Calculated properties

formula	system	theory	remark	result
amorphous oxide of Ga and Zn in the atomic ratio 1:5	Zn atom (bonded to 3 O; 3.48 Å from the defect) at an O vacancy (charge +2; the missing O was bonded to 2 Ga and 1 Zn; nearest metals Ga at 2.1 Å, Zn at 2.6 Å, Zn at 3.0 Å, Ga at 3.3 Å and Zn at 3.4 Å)	r²SCAN	such values missed their lab check; a learned potential made the glass; the sign means little, as η is near 1	zinc-67 quadrupolar coupling C_Q 39.6 MHz; asymmetry ηQ of the quadrupole coupling tensor 0.94
amorphous In-Zn oxide (In:Zn = 1:5)	Zn atom (bonded to 4 O; 2.17 Å from the defect) at an O vacancy holding two H (charge +2; as one H on metal and a hydroxyl; the missing O was bonded to 4 Zn; nearest metals Zn at 1.9 Å, Zn at 2.0 Å, Zn at 2.2 Å, Zn at 2.4 Å and Zn at 2.7 Å)	HSE06 on r2SCAN geometries	such values missed their lab check; a learned potential made the glass; the sign means little, as η is near 1	zinc-67 quadrupolar coupling C_Q 11.2 MHz
a-In–Ga–Zn–O with cation ratio In:Ga:Zn = 1:3:6	Zn atom (bonded to 4 O; 3.92 Å from the defect) at an O vacancy with one H 4.2 Å away (charge -1; as H on metal; the missing O was bonded to 1 Ga and 3 Zn; the metals nearest to the vacant site are Zn at 1.4 Å, Zn at 1.4 Å, Zn at 1.6 Å, Zn at 3.4 Å and Zn at 3.4 Å)	LAK on r2SCAN geometries	such values missed their lab check; a learned potential made the glass; metals trap two of the electrons, and in HSE06 such forms are almost never as stable as charge +1	zinc-67 quadrupolar coupling C_Q -19.0 MHz
amorphous oxide of In and Zn in the atomic ratio 1:2	Zn atom (bonded to 4 O; 3.60 Å from the defect) at an O vacancy with two H 4.1 and 4.2 Å away (charge 0; as two H on metals; the missing O was bonded to 4 In; the metals nearest to the vacant site are In at 2.3 Å, In at 2.6 Å, In at 2.6 Å, In at 2.8 Å and Zn at 3.0 Å)	r²SCAN	such values missed their lab check; a learned potential made the glass	zinc-67 quadrupolar coupling C_Q 33.4 MHz; asymmetry ηQ of the quadrupole coupling tensor 0.57
amorphous Ga-Zn oxide (Ga:Zn = 1:2)	Zn atom (bonded to 4 O; to 3 O without the defect; 2.74 Å from the defect) at interstitial H (charge -1; as a hydroxyl; nearest metals Ga at 2.4 Å, Zn at 2.5 Å, Zn at 2.5 Å, Zn at 2.7 Å and Zn at 2.7 Å)	HSE06 on r2SCAN geometries	such values missed their lab check; a learned potential made the glass; metals trap two of the electrons, and in HSE06 such forms are almost never as stable as charge +1; includes a lasting rearrangement of the glass	zinc-67 quadrupolar coupling C_Q 30.8 MHz
amorphous oxide of In and Zn in the atomic ratio 2:1	Zn atom (bonded to 4 O; 3.66 Å from the defect) at an O vacancy holding two H (charge +2; as one H on metal and a hydroxyl; the missing O was bonded to 1 In and 2 Zn; nearest metals Zn at 1.7 Å, In at 2.1 Å, Zn at 2.5 Å, In at 3.4 Å and In at 3.5 Å)	LAK on r2SCAN geometries	such values missed their lab check; a learned potential made the glass	zinc-67 quadrupolar coupling C_Q -13.8 MHz
a-In–Ga–Zn–O with cation ratio In:Ga:Zn = 2:1:3	Zn atom (bonded to 5 O at 1.94 to 2.30 Å), pristine structure from quench run 4	r²SCAN	such values missed their lab check; a learned potential made the glass	zinc-67 quadrupolar coupling C_Q -19.3 MHz; asymmetry ηQ of the quadrupole coupling tensor 0.85
amorphous oxide of Ga and Zn in the atomic ratio 1:1	Zn atom (bonded to 5 O at 1.92 to 2.47 Å), pristine structure from quench run 7	HSE06 on r2SCAN geometries	such values missed their lab check; a learned potential made the glass	zinc-67 quadrupolar coupling C_Q -29.8 MHz
amorphous oxide of In and Zn in the atomic ratio 1:3	Zn atom (bonded to 4 O; 3.23 Å from the defect) at interstitial H (charge -1; as a hydroxyl; nearest metals Zn at 2.4 Å, Zn at 2.9 Å, In at 2.9 Å, Zn at 2.9 Å and In at 3.0 Å)	r²SCAN	such values missed their lab check; a learned potential made the glass; it may ionize in a larger cell; metals trap two of the electrons, and in HSE06 such forms are almost never as stable as charge +1; includes a lasting rearrangement of the glass	zinc-67 quadrupolar coupling C_Q 25.9 MHz; asymmetry ηQ of the quadrupole coupling tensor 0.48
amorphous In-Ga-Zn oxide (In:Ga:Zn = 1:1:4)	Zn atom (bonded to 4 O and 1 H; to 4 O without the defect; 1.71 Å from the defect) at an O vacancy with one H 2.9 Å away (charge -1; as H on metal; the missing O was bonded to 4 Zn; the metals nearest to the vacant site are Zn at 1.1 Å, Zn at 1.6 Å, Zn at 2.2 Å, Zn at 3.2 Å and Zn at 3.3 Å)	LAK on r2SCAN geometries	such values missed their lab check; a learned potential made the glass; metals trap two of the electrons, and in HSE06 such forms are almost never as stable as charge +1; includes a lasting rearrangement of the glass	zinc-67 quadrupolar coupling C_Q 17.3 MHz